[LDA] Mg2ScCu [I4/mmm]: density of states within about 0.2 eV of the Fermi level = 0.745 states/eV per atom
[LDA] iron palladium [I4_1/amd], under biaxial strain of +0.5% in the (001) plane: density of states within about 0.2 eV of the Fermi level = 1.035 states/eV per atom, mean Fermi velocity = 2.883 10⁵ m/s, spin polarisation near the Fermi level = -71.46 %, largest spin moment on one atom = 2.726 μB, energy relative to the unstrained cell = 0.485 meV/atom, mean in-plane stress, positive in tension = 1.187 GPa; vs measured: unstrained FePd (CuAu type, P4/mmm): ordered moment 2.9 μB (for Fe, ordered state)
[HSE06] Hf2PdN [R3m]: density of states within about 0.2 eV of the Fermi level = 0.437 states/eV per atom, mean Fermi velocity = 3.768 10⁵ m/s
[r²SCAN+rVV10] Nb2RuAg [P4/mmm]: density of states within about 0.2 eV of the Fermi level = 0.772 states/eV per atom, mean Fermi velocity = 5.034 10⁵ m/s
[PBEsol] Co2PtNi [I4/mmm], (100)-plane biaxial strain: -3%, cell clamped out of plane: density of states within about 0.2 eV of the Fermi level = 1.050 states/eV per atom, mean Fermi velocity = 3.130 10⁵ m/s, spin polarisation near the Fermi level = -63.80 %, largest spin moment on one atom = 1.685 μB, energy relative to the unstrained cell = 38.23 meV/atom, mean in-plane stress, positive in tension = -18.93 GPa
[r2SCAN] Ta2In [I4/mmm], lattice parameters set to V2In values: density of states within about 0.2 eV of the Fermi level = 0.561 states/eV per atom, mean Fermi velocity = 4.637 10⁵ m/s
[PBEsol] CuHf3N4 [Pm-3m]: density of states within about 0.2 eV of the Fermi level = 0.289 states/eV per atom, shear modulus (Hill average) = 151.1 GPa, Young's modulus (Hill average) = 381.7 GPa, elastic constant C11 = 525.5 GPa, elastic constant C12 = 140.1 GPa, elastic constant C44 = 128.3 GPa
[vdW-DF3-opt1] MgGe2HgTe4 [P2/m]: density of states within about 0.2 eV of the Fermi level = 0.274 states/eV per atom
[r2SCAN] NbIrZn [P-62m]: density of states within about 0.2 eV of the Fermi level = 0.763 states/eV per atom
[HSE06] LaYGaIn [F-43m]: density of states within about 0.2 eV of the Fermi level = 0.374 states/eV per atom, mean Fermi velocity = 6.153 10⁵ m/s, shear modulus (Hill average) = 29.50 GPa, Young's modulus (Hill average) = 75.49 GPa, elastic constant C11 = 75.14 GPa, elastic constant C12 = 48.03 GPa
[r²SCAN+rVV10] RuPt [P-3m1], on the lattice of RuNi: density of states within about 0.2 eV of the Fermi level = 1.025 states/eV per atom, mean Fermi velocity = 4.313 10⁵ m/s
[HSE06] CaPd2SiAs [I4mm]: density of states within about 0.2 eV of the Fermi level = 0.351 states/eV per atom, shear modulus (Hill average) = 33.95 GPa, Young's modulus (Hill average) = 92.05 GPa, elastic constant C11 = 161.7 GPa, elastic constant C12 = 45.76 GPa, elastic constant C13 = 100.0 GPa
[LDA] Sb2AsS2 [C2/m], under 1 GPa: density of states within about 0.2 eV of the Fermi level = 0.037 states/eV per atom
[mBEEF] tungsten dioxide [Fm-3m], under 15 GPa: density of states within about 0.2 eV of the Fermi level = 1.420 states/eV per atom, mean Fermi velocity = 2.086 10⁵ m/s
[r2SCAN] Y2ZrP3 [I4/mmm], under biaxial strain of -1% in the (001) plane: density of states within about 0.2 eV of the Fermi level = 0.248 states/eV per atom, energy relative to the unstrained cell = 3.744 meV/atom, mean in-plane stress, positive in tension = -2.897 GPa
[PBEsol+U] AgZnSbO4 [I-4], lattice parameters set to AgZnPO4 values: density of states within about 0.2 eV of the Fermi level = 0.220 states/eV per atom
[rVV10] MnFeTe2 [P-4m2] (remark: doubtful: the cells may be in different spin or electronic states, so their differences needn't come from the stated change): density of states within about 0.2 eV of the Fermi level = 0.505 states/eV per atom, mean Fermi velocity = 3.693 10⁵ m/s, spin polarisation near the Fermi level = 28.51 %, shear modulus (Hill average) = 23.33 GPa, Young's modulus (Hill average) = 59.16 GPa, elastic constant C11 = 92.08 GPa
[AM05] TaAlC2 [P4/mmm]: density of states within about 0.2 eV of the Fermi level = 0.228 states/eV per atom, mean Fermi velocity = 5.120 10⁵ m/s
[PBEsol] SnGe [P-6m2]: density of states within about 0.2 eV of the Fermi level = 0.051 states/eV per atom
[r²SCAN+SOC] ZrAuZn4 [P6/mmm]: density of states within about 0.2 eV of the Fermi level = 0.395 states/eV per atom
[HSE06] Ti6In2C [P4/mmm]: density of states within about 0.2 eV of the Fermi level = 0.681 states/eV per atom
[PBEsol] ordered NbSe0.75S0.25 [P-6m2], under 5 GPa (remark: doubtful: the average over energy may be far from the value at the Fermi level itself, and can even change the other way): density of states within about 0.2 eV of the Fermi level = 0.513 states/eV per atom
[HSE06] tricopper silicide [Pm-3m], lattice parameters set to Ni3Si values: density of states within about 0.2 eV of the Fermi level = 0.190 states/eV per atom, mean Fermi velocity = 13.06 10⁵ m/s
[PBEsol] Ti6AuPd [Pm-3]: density of states within about 0.2 eV of the Fermi level = 1.170 states/eV per atom, shear modulus (Hill average) = 61.62 GPa, Young's modulus (Hill average) = 162.8 GPa, elastic constant C11 = 259.2 GPa, elastic constant C12 = 97.44 GPa, elastic constant C44 = 51.31 GPa
[PBEsol] TiZr2Al [I4/mmm]: density of states within about 0.2 eV of the Fermi level = 0.981 states/eV per atom, mean Fermi velocity = 2.900 10⁵ m/s, shear modulus (Hill average) = 55.22 GPa, Young's modulus (Hill average) = 141.6 GPa, elastic constant C11 = 157.4 GPa, elastic constant C12 = 91.61 GPa
[PBEsol] Ti4ZnInN2 [P-6m2], -2% uniaxial strain along [1-100]: density of states within about 0.2 eV of the Fermi level = 0.478 states/eV per atom, energy relative to the unstrained cell = 3.971 meV/atom, uniaxial stress, positive in tension = -4.987 GPa
[HSE06] BeCu2 [I4/mmm]: density of states within about 0.2 eV of the Fermi level = 0.203 states/eV per atom, shear modulus (Hill average) = 67.37 GPa, Young's modulus (Hill average) = 173.8 GPa, elastic constant C11 = 191.0 GPa, elastic constant C12 = 105.3 GPa, elastic constant C13 = 116.8 GPa
[revTPSS] Ta2NiAu [P4mm]: density of states within about 0.2 eV of the Fermi level = 0.641 states/eV per atom, mean Fermi velocity = 2.896 10⁵ m/s
[MS-B86bl] LaScPt2Ge2 [P-3m1]: density of states within about 0.2 eV of the Fermi level = 0.346 states/eV per atom
[PBEsol] LaNiCu2 [R-3m], lattice parameters set to SrNiCu2 values: density of states within about 0.2 eV of the Fermi level = 0.918 states/eV per atom, mean Fermi velocity = 2.627 10⁵ m/s, Drude plasma energy (mean over directions) = 3.635 eV, Drude plasma energy (in the basal plane) = 3.982 eV, Drude plasma energy (along c) = 2.816 eV, resistivity times mean free path, ρλ (mean over directions) = 11.94 10⁻¹⁶ Ω m²
[HSE06] Zr6Nb [R-3]: density of states within about 0.2 eV of the Fermi level = 1.062 states/eV per atom
[optB88-vdW] MgLaCu2Al [I-4m2]: density of states within about 0.2 eV of the Fermi level = 0.819 states/eV per atom